Simulation summary

We ran r2SCAN on tetragonal Au1 Cl6 Cu1 K2 (space group I4/mmm, No. 139) and found that its volume per atom is 25.7 A^3/atom.

We ran PBEsol+DMFT on tetragonal Cu1 Hf5 Mn4 (space group P4/mmm, No. 123) (under uniaxial strain of +2.4% in the [110] direction, other dimensions fixed) and found that its largest long-lived d-shell local moment in the paramagnetic state is 0.887 μ_B, its max. d-shell μ_inst is 2.090 μ_B and its effective mass enhancement is 1.517.

When monoclinic Al4 As4 Ga1 In1 Sb2 (space group C2/m, No. 12) is calculated with PET-OMat-S (machine-learned potential), the volume per atom is 21.7 A^3/atom.

When rhombohedral Na1 S2 Tb1 (space group R-3m, No. 166) is calculated with PBE0-1/3, the volume per atom is 22.9 A^3/atom.